{"compound": "Li₃US₄", "space_group": "I4/mmm", "method": "r²SCAN", "distance between the nearest uranium and sulfur atoms [Å]": 2.50, "distance between the nearest lithium and sulfur atoms [Å]": 2.62}
{"compound": "Pt₂AuBi₄", "space_group": "Fd3̄m", "method": "r²SCAN+rVV10", "D(EF) with spin-orbit interaction [per eV per atom]": 0.34}